Computed values

cubic Nb in Im3̄m, substitutional S (Nb site) at the 1/2⟨111⟩ dislocation of edge character, Burgers vector 1/2⟨111⟩, line along ⟨112⟩, glide plane (110), one defect per 8.0 Å of line
functional: PBEsol
remark: the same calculation in r2SCAN missed its lab check in other metals
E_b to the dislocation, positive if attractive: 1.31 eV

interstitial Ni in amorphous Zr₂Al₂O₇, charge +3, Fermi level at mid-gap, mean over cells' lowest sites
functional: DD-PBE0 on r2SCAN geometries
remark: not checked against measurements; a learned potential made the glass
solution energy relative to a free nickel atom: -1.75 eV